Simulation summary

Y2PtAu4In in R3m; r²SCAN; magnetic moment: 0.00 μ_B/atom